We ran r2SCAN on HSE06 geometries on a F_i-Be_Si pair in 4H-SiC (space group P63mc) (4H polytype, charge 0, spin 1/2, on the hexagonal site of Si, about Cs symmetry, nucleus: C with 4 Si at 1.88 to 1.89 Å, 2.84 Å from the atom with the most spin) and found that its net spin on the atom (in its Voronoi cell) is 0.057 electrons.

We ran PBEsol on HSE06 geometries on a Sn_Hf-Nb_Hf pair in monoclinic HfO2 (space group P21/c) (charge -2, spin 1/2, about C1 symmetry, nucleus: Hf with 7 O at 2.05 to 2.23 Å, 3.39 Å from the atom with the most spin) and found that its net spin on the atom (in its Voronoi cell) is 0.009 electrons.